First-principles data

[r²SCAN] Nb₃Ag₂ [P6₃/mmc]: ρ_calc = 8.054 g cm⁻³, mean nearest-neighbor separation = 2.688 Å, a = 4.696 Å, lattice parameter c = 10.68 Å, ⟨d⟩ from the Ag site to its 8 NNs = 2.819 Å
[r²SCAN] Sr₆TaS₈ [Fm3̄m]: ρ_calc = 3.826 g cm⁻³, mean nearest-neighbor separation = 2.769 Å, a = 11.87 Å, average S-site bond length (first coordination sphere) = 2.826 Å
[GGA-PBEsol] Y₂RuNiGe₄ [Amm2]: ρ_calc = 7.219 g cm⁻³, mean nearest-neighbor separation = 2.519 Å, a = 4.163 Å, unit-cell edge length b = 4.107 Å, lattice parameter c = 16.90 Å, ⟨d⟩ from the Ru site to its 5 NNs = 2.427 Å
[rVV10] C₃H₁₂AlN [R3m]: ρ_calc = 0.946 g cm⁻³, mean nearest-neighbor separation = 1.241 Å, lattice parameter c = 6.540 Å, ⟨d⟩ from the Al site to its 3 NNs = 1.607 Å